Calculated properties

Within DFT-r2SCAN, trigonal hafnium aluminum carbide (HfAl4C4) [P-3m1, no. 164] is found to have a density ρ of 5.29 g/cm³, a decomposition energy (negative if stable) of 12 meV/atom, a cohesion energy of 6.09 eV per atom and a DOS at the Fermi level of 0.12 per eV per atom.
orthorhombic thulium actinium oxide (TmAcO3) [Pnma, no. 62] was studied in DFT-r2SCAN, where its density ρ equals 9.57 g/cm³ and its decomposition energy (negative if stable) equals -34 meV/atom.
Within r2SCAN+rVV10, monoclinic SeSi [P21/c, no. 14] is found to have a density ρ of 3.63 g/cm³, a decomposition energy (negative if stable) of 47 meV/atom and a cohesion energy of 4.09 eV per atom.
Within DFT-r2SCAN, C-type GaO9P3 is found to have a density ρ of 3.31 g/cm³, a decomposition energy (negative if stable) of -79 meV/atom and a cohesion energy of 5.25 eV per atom.
Within DFT-r2SCAN, orthorhombic HfPd intermetallic [Cmcm, no. 63] is found to have a density ρ of 12.86 g/cm³, a decomposition energy (negative if stable) of -9 meV/atom, a cohesion energy of 5.96 eV per atom and a DOS at the Fermi level of 0.56 per eV per atom.
Within DFT-r2SCAN, Bi2O2Te [I4/mmm] is found to have a density ρ of 9.43 g/cm³, a decomposition energy (negative if stable) of -7 meV/atom and a cohesion energy of 3.46 eV per atom.
Within r2SCAN+rVV10, Zr5Ge3 [P63/mcm] is found to have a density ρ of 7.10 g/cm³, a decomposition energy (negative if stable) of -11 meV/atom, a cohesion energy of 6.16 eV per atom and a DOS at the Fermi level of 0.41 per eV per atom. Experimentally, it has a density of 7.29 g/cm³ (Mn5Si3 type, x-ray density).
Within DFT-r2SCAN, tetragonal yttrium thorium arsenide (Y4ThAs5) [I4/m, no. 87] is found to have a density ρ of 6.33 g/cm³, a decomposition energy (negative if stable) of 2 meV/atom, a cohesion energy of 5.46 eV per atom and a DOS at the Fermi level of 0.21 per eV per atom.
MgIn5O8 [F-43m] was studied in DFT-r2SCAN, where its density ρ equals 6.37 g/cm³, its decomposition energy (negative if stable) equals 79 meV/atom, its cohesion energy equals 4.49 eV per atom and its DOS at the Fermi level equals 0.09 per eV per atom.
Within DFT-r2SCAN, cubic PuAl3 intermetallic [Pm-3m, no. 221] is found to have a density ρ of 7.00 g/cm³, a decomposition energy (negative if stable) of 20 meV/atom, a cohesion energy of 3.87 eV per atom and a DOS at the Fermi level of 0.80 per eV per atom. As measured, PuAl3 (Pm-3m) has a density of 6.862 g/cm³ (cubic, form stable above 1483 K, X-ray density).
Within DFT-r2SCAN, HfTi2N [Cmmm] is found to have a density ρ of 8.08 g/cm³, a decomposition energy (negative if stable) of -28 meV/atom, a cohesion energy of 6.26 eV per atom and a DOS at the Fermi level of 0.39 per eV per atom.
hexagonal yttrium germanide (Y5Ge3) [P63/mcm, no. 193] was studied in DFT-r2SCAN, where its density ρ equals 5.46 g/cm³, its decomposition energy (negative if stable) equals -41 meV/atom, its cohesion energy equals 4.96 eV per atom and its DOS at the Fermi level equals 0.49 per eV per atom. As measured, Y5Ge3 (P63/mcm) has a density of 5.57 g/cm³ (Mn5Si3 type, X-ray diffraction).